DFT results

reaction MoCp(CO)2(NO)* → MoCp(CO)(NO)* + CO* on Mo(110) precovered with 1.7 (Cp) per nm², surface cell area 1.75 nm² by optB88-vdW//rev-vdW-DF2 (remark: the same calculation in rev-vdW-DF2 missed its lab check on clean surfaces' barriers; an adsorbed state may be short-lived; it may split as it lands) → activation barrier from the adsorbed reactant 0.49 eV
the reaction SiF* → F* + Si* on Rh(111) by RPBE//rev-vdW-DF2 → activation barrier from the adsorbed reactant 2.08 eV